| crystal | case | method | remark | result |
|---|---|---|---|---|
| C on O's site near the interface of amorphous Al2O3 on β-Ga2O3(-201) | 3.4 Å inside β-phase Ga<sub>2</sub>O<sub>3</sub> from interface #1 | hybrid DFT (HSE06) | one site in one model; a metastable level; includes a wider rearrangement of the stack; an unsure charge correction; this method missed its lab check | transition level above valence band of β-Ga2O3 (+3/+2) 2.61 eV |
| an O vacancy near the interface of amorphous SiO2 on β-Ga2O3(010) | 5.3 Å into the β-Ga2O3 from interface 1, at a site bonded to 3 Ga | TASK | one site in one model; the same calculation in HSE06 missed its lab check | transition level above valence band of β-Ga2O3 (+2/0) 2.14 eV |